Simulation summary

Ti2SiGe (P-6m2); DFT (PBEsol); formation enthalpy: -0.4 eV/atom